First-principles data

amorphous form of InGaZnO₄, O atom (neighbours Ga at 1.81 Å (which has 4 O), In at 2.17 Å (5 O), In at 2.21 Å (6 O); 3.6 Å from the defect) at an O vacancy holding one H (charge 0; as H on metal; the missing O was bonded to 2 In, 1 Ga and 1 Zn; nearest metals In at 1.9 Å, In at 2.1 Å, Zn at 2.2 Å, Ga at 3.3 Å and Ga at 3.4 Å) by r²SCAN (remark: not checked against measurements; a learned potential made the glass; it may ionize in a larger cell; this form is never the stable one in HSE06) => ¹⁷O isotropic hyperfine coupling constant -61.2 MHz, smallest-magnitude ¹⁷O A-tensor principal component -50.4 MHz, intermediate-magnitude principal component of the oxygen-17 hyperfine interaction -50.6 MHz, largest-magnitude principal component of the oxygen-17 hyperfine interaction -82.7 MHz